First-principles data

Within LDA, the (110) surface of La2PdGa (space group P4/mmm) (10.3 Å film) is found to have a calculated band gap of 0.00 eV.